## monoclinic ScHf5N6 [C2/m]
r2SCAN meta-GGA results
mean density of states in a window of roughly ±0.4 eV centred on E_F: 0.288 states/eV per atom

## orthorhombic ordered Mg0.5Hg0.5S [Pmc2_1], (010) face, 7.0 Å thick layer
r2SCAN meta-GGA results
EA: 4.40 eV

## monoclinic SnSTe [P2_1/c]
rev-vdW-DF2 results
strong optical absorption onset E_onset at 10 μm⁻¹: 1.271 eV
reflectance at 589 nm: 36.48 %
index of refraction at 589 nm: 3.290
extinction coefficient κ (λ = 589 nm): 1.522
index of refraction at 193 nm: 1.638
extinction coefficient κ (λ = 193 nm): 1.879

## La3Ir2PtSn3 [P-62m], (10-10) surface, 6.5 Å film
r²SCAN+SOC results
mean density of states in a window of roughly ±0.2 eV centred on E_F: 0.564 states/eV per atom

## rhombohedral Cu4BiP10 [R3m], neutral O at an interstitial site (O_i), calculated in a cell of 30 atoms
r2SCAN meta-GGA results
mean density of states in a window of roughly ±0.4 eV centred on E_F: 0.051 states/eV per atom

## tetragonal InGa2Al2N5 [I4mm], (110) face, 6.4 Å thick layer
HSE06 hybrid DFT results
avg. NN distance r_NN: 1.994 Å
separation of the film's two opposite outermost atomic planes: 4.747 Å
shortest interatomic contact: 1.928 Å

## PdNiSn, slab cut parallel to the (010) plane, thickness t ≈ 9 Å (ordered-cell indices), Au substitution at the outermost Pd sites
vdW-DF-cx results
work function φ: 4.52 eV

## orthorhombic MgCdZnSe3 [Imm2], (010) face, 8.3 Å thick layer
r²SCAN+D3(BJ) results
EA: 3.75 eV

## orthorhombic ZnCd2Te3 [Cmc2_1]
r2SCAN meta-GGA results
electron band mass: 0.10 m₀

## triclinic In4Ga4SSe7 [P1], neutral Se vacancy (VSe) (site 7 of 7), 32-atom simulation cell, with respect to the elemental phases
r²SCAN+rVV10 results
E_f: 2.40 eV

## tetragonal CaY2As2 [P4/mbm], (101) face, 10.5 Å thick layer
HISS results
E_vac − E_VBM: 3.24 eV

## trigonal Y3AsTe2 [P-3m1], La dopant on an Y site (LaY) (next to 3 As and 3 Te), 1-in-12 replacement
HSE06 hybrid DFT results
remark: doubtful: it includes the strain energy of another functional's geometry
energy of substitution: -0.25 eV

## Pb3S2Te [C2/c], (010) surface, 13.0 Å film
HSE06 hybrid DFT results
calculated VBM–CBM gap: 1.46 eV

## monoclinic Pt4Ni5 [C2/m], (110) face, 10.0 Å thick layer
HSE06 hybrid DFT results
calculated VBM–CBM gap: 0.00 eV

## tetragonal MgTiGa2 [P4/mmm]
optB88-vdW results
mean density of states in a window of roughly ±0.4 eV centred on E_F: 0.407 states/eV per atom

## Ir2In5 [C2/c]
DFT (PBEsol) results
compression modulus: 107 GPa

## scheelite-type potassium tetraoxoruthenate(VII), Rb incorporated on the K sublattice, 1 in every 4 substituted
DFT (PBEsol) results
energy of substitution: 0.04 eV

## orthorhombic Ti3SnO [Cmcm]
rSCAN results
mean density of states in a window of roughly ±0.4 eV centred on E_F: 0.754 states/eV per atom

## Ge2SbTe4 [C2/m], (110) surface, 7.8 Å film
DFT (PBEsol) results
calculated VBM–CBM gap: 0.00 eV

## tetragonal BaSn2Ge2 [I4/mmm], (100) face, 9.8 Å thick layer
HSEsol results
remark: doubtful
mean density of states in a window of roughly ±0.2 eV centred on E_F: 0.383 states/eV per atom

## rhombohedral InGa4P2Sb3 [R3m], neutral Ga vacancy (VGa) (site 1 of 4), calculated in a cell of 30 atoms
HISS results
mean density of states in a window of roughly ±0.4 eV centred on E_F: 0.209 states/eV per atom

## tetragonal TaRu2RhAl2 [P4mm]
DFT (PBEsol) results
volume: 14.1 Å3/atom

## Ag2GeSTe2 [Cmc21], (010) surface, 10.9 Å film
HSE12s results
E_vac − E_VBM: 5.63 eV

## tetragonal CuInTe2 [I-42d], Mn dopant on an In site (MnIn), dopant: Mn, 10%
PBEsol+DMFT results
largest paramagnetic-state d-shell local moment at long times: 4.769 μ_B
maximum equal-time d-shell moment: 4.795 μ_B

## cubic LiHfPtAl [F-43m], Zn dopant on an Al site (ZnAl), 1-in-8 replacement
optB88-vdW results
remark: doubtful: it includes the strain energy of another functional's geometry
energy of substitution: 1.19 eV

## monoclinic Pd5Sn [C2/m]
PET-OMat-S (machine-learned potential) results
volume: 16.0 Å3/atom

## WC-type RuB, Zn dopant on a Ru site (ZnRu), dopant: Zn, 12.5%
rev-vdW-DF2 results
mean density of states in a window of roughly ±0.4 eV centred on E_F: 0.253 states/eV per atom

## triclinic ZrO2I2 [P-1]
SevenNet-l3i5+D3(BJ) (machine-learned potential) results
ΔH_f: -1.38 eV/atom

## ScI3, isolated sheet
DFT-LDA results
EA: 4.34 eV

## ZrRu2Sn [P4/mmm], neutral Ru-on-Sn antisite, 32-atom cell, from the pure elements
r²SCAN+SOC results
E_f: 2.21 eV

## LaRuSn [C2/m], (001) surface, 19.9 Å film
BLYP results
work function φ: 1.99 eV

## trigonal Fe9AlGa2 [P-3m1]
r2SCAN meta-GGA results
crystal density: 7.665 g/cm³
avg. NN distance r_NN: 2.573 Å
a: 5.151 Å
c-axis lattice parameter: 6.308 Å
average distance from Ga to its 12 nearest neighbors: 2.576 Å
average distance from Al to its 12 nearest neighbors: 2.575 Å